Simulation summary

Compound  Space group  System  Theory  Remark  Defect formation enthalpy with the Fermi energy at midgap [eV]
hexagonal BaGeSi3O9  P-6c2, #188  Ba vacancy defect, in the growth that favours it most  r²SCAN with HSE06 band edges  further charges may be stable  1.70
trigonal barium metatantalate  P-31m, #162  C on the O site, in the growth that favours it most  r²SCAN with HSE06 band edges  further charges may be stable  4.72